| Formula | Symmetry | Case | Functional | Remark | Result |
|---|---|---|---|---|---|
| Mn$_{5}$Fe$_{3}$ | No. 155 | - | MEAM (force field) | - | compression modulus 142 GPa |
| Mg$_{2}$CuGaSe$_{4}$ | No. 121 | at the lattice parameters of Mg$_{2}$CuGaS$_{4}$ | DSH | - | calculated bandgap energy 3.48 eV |
| ZnCu2GeS2Se2 | Fmm2, orthorhombic | - | r2SCAN+D3(BJ)-ATM | - | formation energy from the elements -0.51 eV/atom |
| BaCd2 | P6/mmm | - | HSE06 | doubtful: it relaxed to a cell whose proportions differ from the given one's by over 8% | elastic Debye temperature θ$_{D}$ 120.7 K |
| YScIn2N4 | P4mm | -1% uniaxial strain along [001] | r2SCAN | - | calculated bandgap energy 0.96 eV |
| TlInSeCl$_{6}$ | No. 82 | - | TM | - | formation energy from the elements -0.73 eV/atom |
| half-Heusler TiPtGe | F-43m | -1.6% biaxial strain in the (001) plane | HSE06 | - | cell volume per atom 17.2 Å3/atom |
| Ga$_{3}$AlPAs$_{3}$ | No. 25 | under biaxial strain of -1.5% in the (001) plane | HSE06 | - | calculated E$_{g}$ (direct) 1.974 eV |
| Cu$_{2}$As | No. 225 | - | PET-OMAD-S (machine-learned potential) | - | compression modulus 114 GPa |
| CoPt$_{3}$Ni$_{4}$ | No. 123 | - | WC | - | magnetic moment 0.69 μB/atom |
| Ga$_{2}$AlPSb$_{2}$ | No. 156 | +2% biaxial strain in (10$\bar{1}$0), no Poisson relaxation | PET-OMat-S (machine-learned potential) | without LO-TO splitting | highest-frequency Γ mode without LO–TO splitting 316 cm⁻¹ |
| B$_{7}$P$_{2}$As$_{3}$Sb$_{2}$ | No. 160 | under biaxial strain of +3.6% in the (11$\bar{2}$0) plane | PBEsol | - | cell volume per atom 15.0 Å3/atom |